Relaxed structures from a DFT study of SiH2I2 adsorbed on Ni-terminated δ-Ni2Si(100) (axes b < a < c) precovered with 22.9 Ni per nm²

They can include metastable forms and reference structures, such as a clean host or a free molecule. Learned potentials proposed many of the starting structures, and made any amorphous part.

A slab (H2I2Ni72Si25, net moment 9.4 μB), relaxed in rev-vdW-DF2 with the first 32 atoms held:
101
Lattice="10.2355 0 0 -0.551 10.2207 0 0 0 27.5" pbc="T T F"
Ni 0.311 1.679 6
Ni 7.85 4.234 6
Ni 5.154 6.789 6
Ni 2.457 9.344 6
Ni 4.737 0.949 6.646
Ni 2.041 3.504 6.646
Ni 9.58 6.059 6.646
Ni 6.883 8.614 6.646
Si 9.008 0.055 6.872
Si 6.311 2.61 6.872
Si 3.615 5.165 6.872
Si 0.918 7.72 6.872
Si 2.542 1.332 7.232
Si -0.155 3.887 7.232
Si 7.384 6.443 7.232
Si 4.687 8.998 7.232
Ni 8.507 2.226 7.459
Ni 5.81 4.782 7.459
Ni 3.114 7.337 7.459
Ni 0.417 9.892 7.459
Ni 6.777 0.401 8.104
Ni 4.081 2.956 8.104
Ni 1.384 5.511 8.104
Ni 8.923 8.067 8.104
Ni 0.762 2.154 8.508
Ni 8.3 4.709 8.508
Ni 5.604 7.264 8.508
Ni 2.907 9.819 8.508
Ni 9.268 0.329 9.154
Ni 6.571 2.884 9.154
Ni 3.874 5.439 9.154
Ni 1.178 7.994 9.154
Si 4.978 1.202 9.353
Si 2.283 3.761 9.357
Si 9.826 6.319 9.359
Si 7.126 8.87 9.357
Si 8.765 2.505 9.735
Si 6.074 5.054 9.735
Si 3.374 7.606 9.747
Si 0.672 10.166 9.747
Ni 2.785 1.591 10.026
Ni 0.092 4.151 10.02
Ni 7.634 6.703 10.02
Ni 4.933 9.254 10.025
Ni 7.225 0.872 10.54
Ni 4.527 3.429 10.54
Ni 1.826 5.983 10.547
Ni 9.37 8.533 10.547
Ni 0.317 1.718 10.982
Ni 7.871 4.256 10.99
Ni 5.193 6.797 10.982
Ni 2.481 9.37 10.982
Ni 4.724 0.935 11.632
Ni 2.032 3.49 11.638
Ni 9.573 6.052 11.642
Ni 6.869 8.605 11.638
Si 6.313 2.612 11.838
Si 9.001 0.062 11.857
Si 3.622 5.159 11.857
Si 0.921 7.723 11.89
Ni 3.152 7.363 12.327
Ni 0.441 9.931 12.327
Si 2.592 1.382 12.444
Ni 8.532 2.262 12.416
Si -0.107 3.94 12.423
Ni 5.845 4.808 12.416
Si 7.434 6.493 12.423
Si 4.735 9.051 12.444
Ni 6.863 0.501 12.955
Ni 4.176 3.048 12.955
Ni 1.485 5.61 12.96
Ni 9.016 8.173 12.96
Ni 0.594 1.98 13.496
Ni 8.141 4.541 13.512
Ni 5.439 7.088 13.496
Ni 2.724 9.626 13.496
Ni 9.179 0.275 14.089
Ni 6.497 2.806 14.057
Ni 3.826 5.348 14.088
Ni 1.114 7.927 14.142
Ni 4.892 1.112 14.254
Ni 2.219 3.673 14.285
Ni 9.763 6.253 14.311
Ni 7.042 8.801 14.285
Ni 0.037 4.088 14.723
Ni 7.574 6.645 14.723
Ni 2.711 1.506 14.755
Ni 3.315 7.521 14.784
Ni 4.851 9.176 14.755
Ni 0.591 10.103 14.784
Ni 8.697 2.457 14.876
Ni 6.03 4.984 14.876
Ni 7.046 0.723 15.306
Ni 4.387 3.242 15.306
Ni 1.71 5.82 15.279
Ni 9.213 8.408 15.279
I 8.333 1.681 17.322
I 5.274 4.579 17.322
H 8.563 4.987 17.307
Si 7.658 4.032 18.012
H 7.723 4.101 19.505

A slab (H2I2Ni72Si25, net moment 9.6 μB), relaxed in rev-vdW-DF2 with the first 32 atoms held:
101
Lattice="10.2355 0 0 -0.551 10.2207 0 0 0 27.5" pbc="T T F"
Ni 0.311 1.679 6
Ni 7.85 4.234 6
Ni 5.154 6.789 6
Ni 2.457 9.344 6
Ni 4.737 0.949 6.646
Ni 2.041 3.504 6.646
Ni 9.58 6.059 6.646
Ni 6.883 8.614 6.646
Si 9.008 0.055 6.872
Si 6.311 2.61 6.872
Si 3.615 5.165 6.872
Si 0.918 7.72 6.872
Si 2.542 1.332 7.232
Si -0.155 3.887 7.232
Si 7.384 6.443 7.232
Si 4.687 8.998 7.232
Ni 8.507 2.226 7.459
Ni 5.81 4.782 7.459
Ni 3.114 7.337 7.459
Ni 0.417 9.892 7.459
Ni 6.777 0.401 8.104
Ni 4.081 2.956 8.104
Ni 1.384 5.511 8.104
Ni 8.923 8.067 8.104
Ni 0.762 2.154 8.508
Ni 8.3 4.709 8.508
Ni 5.604 7.264 8.508
Ni 2.907 9.819 8.508
Ni 9.268 0.329 9.154
Ni 6.571 2.884 9.154
Ni 3.874 5.439 9.154
Ni 1.178 7.994 9.154
Si 4.98 1.205 9.362
Si 2.283 3.761 9.364
Si 9.822 6.316 9.366
Si 7.126 8.87 9.364
Si 8.764 2.501 9.742
Si 6.07 5.053 9.743
Si 3.371 7.607 9.747
Si 0.673 10.164 9.747
Ni 2.788 1.592 10.025
Ni 0.091 4.148 10.027
Ni 7.631 6.702 10.027
Ni 4.934 9.257 10.025
Ni 7.222 0.87 10.542
Ni 4.525 3.425 10.542
Ni 1.823 5.976 10.546
Ni 9.363 8.53 10.546
Ni 0.339 1.714 10.974
Ni 7.882 4.267 10.979
Ni 5.188 6.819 10.974
Ni 2.488 9.377 10.973
Ni 4.724 0.935 11.644
Ni 2.029 3.494 11.647
Ni 6.874 8.602 11.647
Ni 9.573 6.053 11.651
Si 9.01 0.059 11.862
Si 6.314 2.613 11.864
Si 3.619 5.167 11.862
Si 0.923 7.725 11.868
Ni 8.54 2.264 12.332
Ni 5.846 4.817 12.332
Ni 3.15 7.371 12.319
Ni 0.45 9.93 12.319
Si 2.597 1.391 12.457
Si -0.097 3.95 12.451
Si 7.443 6.503 12.451
Si 4.743 9.055 12.457
Ni 6.874 0.512 12.95
Ni 4.186 3.059 12.95
Ni 1.499 5.627 12.985
Ni 9.032 8.188 12.985
Ni 0.579 1.962 13.489
Ni 8.119 4.517 13.495
Ni 5.421 7.072 13.489
Ni 2.723 9.625 13.49
Ni 9.179 0.249 14.109
Ni 6.494 2.803 14.122
Ni 3.799 5.346 14.11
Ni 1.092 7.904 14.108
Ni 4.893 1.113 14.284
Ni 2.206 3.651 14.268
Ni 9.731 6.219 14.265
Ni 7.021 8.788 14.268
Ni 0.017 4.058 14.749
Ni 7.545 6.624 14.749
Ni 2.703 1.49 14.773
Ni 8.689 2.422 14.797
Ni 5.995 4.974 14.797
Ni 3.292 7.519 14.768
Ni 4.837 9.168 14.773
Ni 0.589 10.079 14.767
Ni 7.066 0.71 15.274
Ni 4.374 3.261 15.274
Ni 1.68 5.804 15.327
Ni 9.199 8.378 15.327
H 2.252 9.123 17.233
I 2.02 5.902 17.811
I 9.282 8.727 17.811
Si 1.477 8.308 18.209
H 1.751 8.599 19.646

A slab (H2I2Ni72Si25, net moment 9.7 μB), relaxed in rev-vdW-DF2 with the first 32 atoms held:
101
Lattice="10.2355 0 0 -0.551 10.2207 0 0 0 27.5" pbc="T T F"
Ni 0.311 1.679 6
Ni 7.85 4.234 6
Ni 5.154 6.789 6
Ni 2.457 9.344 6
Ni 4.737 0.949 6.646
Ni 2.041 3.504 6.646
Ni 9.58 6.059 6.646
Ni 6.883 8.614 6.646
Si 9.008 0.055 6.872
Si 6.311 2.61 6.872
Si 3.615 5.165 6.872
Si 0.918 7.72 6.872
Si 2.542 1.332 7.232
Si -0.155 3.887 7.232
Si 7.384 6.443 7.232
Si 4.687 8.998 7.232
Ni 8.507 2.226 7.459
Ni 5.81 4.782 7.459
Ni 3.114 7.337 7.459
Ni 0.417 9.892 7.459
Ni 6.777 0.401 8.104
Ni 4.081 2.956 8.104
Ni 1.384 5.511 8.104
Ni 8.923 8.067 8.104
Ni 0.762 2.154 8.508
Ni 8.3 4.709 8.508
Ni 5.604 7.264 8.508
Ni 2.907 9.819 8.508
Ni 9.268 0.329 9.154
Ni 6.571 2.884 9.154
Ni 3.874 5.439 9.154
Ni 1.178 7.994 9.154
Si 4.981 1.205 9.363
Si 2.284 3.76 9.362
Si 9.823 6.316 9.363
Si 7.126 8.871 9.364
Si 8.763 2.498 9.747
Si 6.068 5.055 9.743
Si 3.373 7.609 9.743
Si 0.674 10.162 9.747
Ni 2.788 1.591 10.025
Ni 0.091 4.147 10.025
Ni 7.63 6.703 10.026
Ni 4.935 9.258 10.025
Ni 7.219 0.865 10.546
Ni 4.525 3.425 10.541
Ni 1.828 5.98 10.542
Ni 9.362 8.533 10.546
Ni 0.339 1.708 10.973
Ni 7.879 4.268 10.975
Ni 5.185 6.823 10.98
Ni 2.489 9.374 10.975
Ni 4.728 0.936 11.645
Ni 2.025 3.488 11.642
Ni 9.567 6.049 11.645
Ni 6.877 8.608 11.647
Si 9.012 0.059 11.876
Si 6.313 2.614 11.866
Si 3.616 5.167 11.866
Si 0.922 7.722 11.866
Ni 8.539 2.264 12.324
Ni 5.843 4.819 12.328
Ni 3.149 7.371 12.329
Ni 0.453 9.926 12.324
Si 7.44 6.504 12.448
Si 4.746 9.056 12.447
Si 2.597 1.389 12.459
Si -0.101 3.945 12.458
Ni 4.177 3.067 12.949
Ni 1.489 5.613 12.949
Ni 6.885 0.521 12.984
Ni 9.037 8.181 12.984
Ni 0.573 1.955 13.49
Ni 8.113 4.512 13.491
Ni 5.417 7.067 13.498
Ni 2.721 9.622 13.491
Ni 9.176 0.233 14.119
Ni 6.48 2.801 14.115
Ni 3.794 5.354 14.125
Ni 1.1 7.898 14.115
Ni 4.87 1.119 14.26
Ni 2.193 3.664 14.278
Ni 9.743 6.201 14.261
Ni 7.028 8.767 14.252
Ni 7.553 6.606 14.745
Ni 4.841 9.175 14.745
Ni 2.685 1.497 14.774
Ni 8.674 2.407 14.778
Ni 0.002 4.039 14.773
Ni 5.988 4.972 14.799
Ni 3.294 7.525 14.8
Ni 0.588 10.068 14.777
Ni 7.043 0.701 15.325
Ni 4.364 3.261 15.273
Ni 1.673 5.811 15.273
Ni 9.208 8.349 15.326
H 6.202 7.896 17.583
I 7.019 0.934 17.823
I 9.441 8.339 17.823
Si 7.056 8.798 18.398
H 6.905 8.639 19.873
